Computed values

* Al/Al(100) (ε = −2%, T = 270 K, F = 0.05 ML/s): PBE hop and exchange barriers with kinetic Monte Carlo atoms embedded in the seed layer by exchange 0.0 %
* Ag/Pd(100) (T = 400 K, F = 100 ML/s): PBE hop and exchange barriers with kinetic Monte Carlo atoms embedded in the seed layer by exchange 0.0 %
* Rh on Rh(100), at 750 K and 30 ML/s: PBE hop and exchange barriers with kinetic Monte Carlo atoms embedded in the seed layer by exchange 0.0 %
* Au on Pd(100) at −2% strain, at 330 K and 0.5 ML/s: PBE hop and exchange barriers with kinetic Monte Carlo atoms embedded in the seed layer by exchange 0.0 %